monoclinic Cs4Te3Se in Pm by Hartree-Fock => median energy of the optical transitions 12.02 eV
cubic AgInVF6 in F-43m by HSE06 => largest spin moment on one atom 1.051 μB
monoclinic BaSbAs in P21/m by PBEsol => formation energy -0.8 eV per atom
orthorhombic C2Cl4N3P in Cmcm, -1.5% equibiaxial strain in (010) by HSE06+D3 => theoretical smallest direct gap 4.961 eV, energy relative to the unstrained cell 0.641 meV/atom, mean in-plane stress, positive in tension -0.241 GPa
MgCu4Sn-type MgLaNi4, (001)-plane biaxial strain: +3%, cell clamped out of plane by r²SCAN => density of states within about 0.2 eV of the Fermi level 0.924 states/eV per atom, energy relative to the unstrained cell 19.09 meV/atom, mean in-plane stress, positive in tension 6.764 GPa
orthorhombic NbV5 in Cmmm, -1% equibiaxial strain in (001) by PBEsol => volume 14 Å³ per atom
orthorhombic Mn5Ga6 in Immm by HSE03 => density of states within about 0.4 eV of the Fermi level 0.314 states/eV per atom, spin polarisation near the Fermi level -28.35 %, largest spin moment on one atom 3.565 μB
monoclinic Mg3Cd2Zn3O8 in Cm by WC => mean electron effective mass 0.20 electron masses
cubic Sr2RuAlSe6 in Fm-3m by PBEsol+SOC => theoretical band gap 0.0 eV
hexagonal Fe6AlGaSi4 in P6/mmm by PBEsol+SOC => net magnetic moment 0.7 μB per atom
orthorhombic Ti3Ga4 in Immm, uniaxially strained by -1% along [100] by r²SCAN => density of states within about 0.2 eV of the Fermi level 0.484 states/eV per atom, energy relative to the unstrained cell 0.857 meV/atom, uniaxial stress, positive in tension -1.202 GPa
orthorhombic GaAl4NAs4 in Imm2 by SevenNet-0 (machine-learned potential) => volume 21 Å³ per atom
hanawaltite (Hg7O3Cl2), +2% equibiaxial strain in (001) by CHGNet 0.3.0 (machine-learned potential) (remark: without LO-TO splitting) => highest zone-center phonon frequency 435 cm⁻¹
orthorhombic Al2TiO5 in Pnnm, P = 5 GPa by DD-PBE0 => theoretical smallest direct gap 6.704 eV
Y3In4Al2 in C2/m by r2SCAN+SOC => volume 24 Å³ per atom
LiScPb2O6 in P-31m by MACE-MPA-0 (machine-learned potential) => shear modulus (Hill average) 60.13 GPa, Young's modulus (Hill average) 155.2 GPa, elastic constant C11 227.3 GPa, elastic constant C12 105.0 GPa, elastic constant C13 67.21 GPa, elastic constant C33 189.8 GPa
orthorhombic VMnIrRh in Pmmm by PET-OMat-S (machine-learned potential) => shear modulus (Hill average) 121.1 GPa, Young's modulus (Hill average) 303.5 GPa, Poisson's ratio (Hill average) 0.253, longitudinal speed of sound in a polycrystal 5.431 km/s, transverse speed of sound in a polycrystal 3.124 km/s, elastic Debye temperature 434.8 K
orthorhombic TiSe5 in Cmcm, (010)-plane biaxial strain: +2.4%, cell clamped out of plane by r2SCAN+D3(BJ) => reflectance at 589 nm 44.74 %, refractive index at 589 nm 2.517, extinction coefficient at 589 nm 2.419, refractive index at 193 nm 1.095, extinction coefficient at 193 nm 1.368
tetragonal Ni3Pt4Cu in P4/mmm, uniaxially strained by +3% along [001] by r²SCAN (remark: doubtful) => orbital moment of the most magnetic element 0.040 μB, energy relative to the unstrained cell 5.396 meV/atom, uniaxial stress, positive in tension 4.365 GPa
Cs6O2ClBr in Cmmm, on the lattice of Rb6O2ClBr by PBEsol => mean distance to the nearest neighbour 2.881 Å, mean distance from the Cs site to its 2 nearest neighbours 2.765 Å
trigonal WVSSe2Te in P3m1 by PBEsol+DMFT => theoretical band gap 0.0 eV
HfZr2Pt4Bi4 in Aem2 by r²SCAN => volume 25 Å³ per atom
tetragonal Pb4GeSe2Te3 in I4mm by r2SCAN+rVV10 => mean electron effective mass 0.73 electron masses
PtNi7 in P-6m2 by HISS => density of states within about 0.2 eV of the Fermi level 0.205 states/eV per atom, spin polarisation near the Fermi level -4.78 %, largest spin moment on one atom 0.974 μB
TlMnF3 in Pm-3m, +1% uniaxial strain along [001] by mBJ (remark: doubtful) => hole mass (harmonic mean over directions) 5.034 m_e
NdCuSn3 in I4mm by HSE12 (remark: not the ground state) => largest spin moment on one atom 3.127 μB
rock-salt PbTe in Fm-3m by PBEsol => Poisson's ratio (Hill average) 0.247, longitudinal speed of sound in a polycrystal 3.127 km/s, transverse speed of sound in a polycrystal 1.812 km/s, elastic Debye temperature 185.8 K [experiment: Poisson's ratio 0.26, longitudinal speed of sound 2910 m/s (rock-salt, ultrasonic), transverse speed of sound 1610 m/s, or 1.61 km/s (rock-salt, ultrasonic), Debye temperature 136 K (from elastic constants, ultrasonic wave velocity)]
D019 Ti3Sn, -1% equibiaxial strain in (0001) by r²SCAN => energy relative to the unstrained cell 3.253 meV/atom, mean in-plane stress, positive in tension -2.699 GPa
monoclinic La4IrO7 in C2/m, uniaxially strained by -4.5% along [010] by r²SCAN => longest distance from O to its first shell of neighbours 2.546 Å, mean transverse strain 1.558 %
tetragonal Ti4AuAl3 in P4/mmm by PBEsol => density of states within about 0.2 eV of the Fermi level 0.920 states/eV per atom, shear modulus (Hill average) 65.98 GPa, Young's modulus (Hill average) 169.0 GPa, elastic constant C11 191.4 GPa, elastic constant C12 85.14 GPa, elastic constant C13 106.5 GPa
monoclinic CoTeI in P21/m by r2SCAN+rVV10 => bulk modulus 31 GPa
hexagonal Sc3TiN2 in P63/mmc, P = 6 GPa by PBEsol => volume 14 Å³ per atom